First-principles data

silicon, Hᵢ–V_Si pair, charge 0, spin 1/2, about Cs symmetry, nucleus: Si with 4 Si at 2.35 to 2.36 Å, 3.81 Å from the atom with the most spin, mean of 2 alike by DD-PBE0 on HSE06 geometries (remark: the isotropic part lacks core polarization) => Si-29 contact hyperfine constant -27.5 MHz, b(²⁹Si) (A∥ = a + 2b) -4.79 MHz